Within GGA-PBEsol, LaAs3O8 (Cm) is found to have a cell volume per atom of 12.6 Å^3/atom. TlCaF3 (Pm-3m) was studied in GGA-PBEsol, where its min. optical phonon freq. at Γ (imag. as negative) equals -58.55 cm-1. Within PBE0@PBE, Li2TaSbO6 (R3) is found to have a calculated min. direct gap of 6.090 eV. ScBi2RuO6 (R3) was studied in SevenNet-0 (machine-learned potential), where its min. optical phonon freq. at Γ (imag. as negative) equals 66.34 cm-1. Al8C4S3O (R3m) (+1% biaxial strain in the (0001) plane) was studied in PW91, where its calculated min. direct gap equals 0.369 eV. In the lab, unstrained ZnS (sphalerite, F-43m) shows a band gap of 3.6 eV. sphalerite (zinc monosulfide) (+0.75% shear strain between [001] and [110]) was studied in GW (G₀W₀@PBE), where its calculated band gap equals 3.37 eV. Within MACE-MPA-0 (machine-learned potential), Ga4Al3As6Bi (I-4m2) is found to have an elastic tensor component C44 of 37.05 GPa, a Poisson's ratio (Hill) of 0.310, a polycrystalline P-wave velocity of 4.495 km s⁻¹, an isotropic aggregate VS of 2.359 km s⁻¹ and a ΘD (elastic) of 269.4 K. Ba4BiSb (I4mm) was studied in LDA, where its mean density of states in a window of roughly ±0.2 eV centred on EF equals 0.626 states/eV per atom.